| Formula | Symmetry | System | Theory | Remark | Result |
|---|---|---|---|---|---|
| rhombohedral Si3C | R3m, No. 160 | -3% uniaxial strain along [0001], other dimensions held | Tersoff (force field) | without LO-TO splitting | highest Γ-point phonon frequency 922 1/cm |
| cubic tin monocarbide (SnC) | F-43m, No. 216 | on the lattice of TiC | optB88-vdW | - | VRH Poisson's ratio 0.344; polycrystalline longitudinal sound velocity 7.226 km s⁻¹; transverse wave speed cT in a polycrystalline solid 3.527 km s⁻¹; θD from elastic constants 498.9 K |